r2SCAN meta-GGA run on SrCa2WN4 [Pbca] finished: net spin moment = 0.0 μB/atom
r²SCAN+rVV10 run on TlIn5S7 [P21/m], (101) surface finished: surface energy γ = 0.5 J/m2
HSE06+D3 run on YWN3 [#15] finished: theoretical band gap = 3.5 eV
r2SCAN meta-GGA run on CaTi3Bi4 [Fmmm] finished: ratio of the second-largest to the largest principal plasma energy = 0.98, fraction of incident solar radiation absorbed by a flat surface = 46 %, daylight transmittance at a film thickness of 10 nm = 26 %, LSPR quality factor −ε′/ε″ (λ = 633 nm) = 0.00, R(633 nm) = 55 %, variation of reflectance R with polarisation at 633 nm = 5 points
PBE0 run on X2-Sc2SiO5 [#15] finished: net spin moment = 0.0 μB/atom
r2SCAN meta-GGA run on Na2Pt3Al9(111) slab [#63] finished: surface energy γ = 1.2 J/m2
HSE06 hybrid DFT run on M-YTaO4, temperature: 300 finished: HSE06 BTE lattice thermal conductivity κ_L in the best-conducting direction at room temperature = 6.46 W/m·K, Tr(κ_L)/3 of the isotope-pure crystal at room temperature from the phonon Boltzmann equation with HSE06 = 5.56 W/m·K, 4ph share of the total scattering rate of heat-carrying phonons at room temperature (HSE06 phonon BTE) = 4.7 %, phonon mean free path at which the normalized cumulative κ_L reaches 0.5 (BTE with HSE06, T = 300 K) = 20.2 nm, κ_lat (a axis, 300 K, HSE06 BTE) = 6.45 W/m·K, κ_L along b at room temperature (BTE, HSE06) = 4.19 W/m·K
r2SCAN meta-GGA run on ScNiB2 [#62] finished: formation energy per atom = -0.7 eV/atom
r²SCAN, with a core hole run on KTa2Te4 [#12], element: Te finished: average Te 3d5/2 core-electron binding energy (CEBE) in the core-hole approach = 572.06 eV, ΔE_B of Te 3d5/2 (max − min over sites) = 0.12 eV
G₀W₀@r²SCAN, with spin-orbit coupling where it matters, at 300 K run on TlLaO3 [P21/m] finished: m*_DOS (holes, G0W0) = 6.57 m_e
Boltzmann equation in PET-MAD, on a structure that the potential relaxed and DFT didn't run on sinoite (Si2ON2), temperature: 300, grain: 20 finished: average κ_L at room temperature (MLIP, BTE) = 78.01 W/m·K, highest principal lattice thermal conductivity at room temperature from the Peierls–Boltzmann equation with a machine-learned force field = 82.84 W/m·K, LTC in the most thermally resistive direction at room temperature from the phonon Boltzmann equation with MLIP force constants = 69.77 W/m·K, MLIP-based Boltzmann-transport lattice thermal conductivity anisotropy (highest/lowest direction) at room temperature = 1.19, κ_L,avg (300 K, isotopically pure, BTE, MLIP) = 79.21 W/m·K, average phonon linewidth-to-frequency ratio at room temperature from the Boltzmann transport equation with a machine-learned interatomic potential = 0.38 %
HSE06 hybrid DFT run on ordered Mg0.5Zn0.5S [#115] finished: κ_lat (a axis, 300 K, HSE06 BTE) = 18.71 W/m·K, κ_L along b at room temperature (BTE, HSE06) = 18.71 W/m·K, lattice part of the thermal conductivity parallel to c at room temperature (Boltzmann transport theory, HSE06 hybrid DFT) = 14.93 W/m·K, phonon mean free path at which the normalized cumulative κ_L reaches 0.5 (BTE with HSE06, T = 300 K) = 90.8 nm, Tr(κ_L)/3 of the isotope-pure crystal at room temperature from the phonon Boltzmann equation with HSE06 = 18.40 W/m·K, 4ph share of the total scattering rate of heat-carrying phonons at room temperature (HSE06 phonon BTE) = 9.3 %
r²SCAN with the gap of HSE06, with independent particles run on BiCrTeO6 [P-31c] finished: optical constant k of the film at 365 nm = 0.00, refractive index n of the film at 365 nm = 2.33
r2SCAN meta-GGA run on Heusler Co2MnGa [Fm-3m] finished: net spin moment = 1.1 μB/atom; vs experiment: saturation moment per atom 1.01 μB (L21, spontaneous magnetisation at 4.2 or 5 K)
r²SCAN+rVV10 run on Sr5Bi3N [#140] finished: formation energy per atom = -1.0 eV/atom
r2SCAN meta-GGA run on Co2Si3(110) slab [#54], non-spin-polarized (remark: perhaps lowered by a distortion) finished: surface energy γ = 1.2 J/m2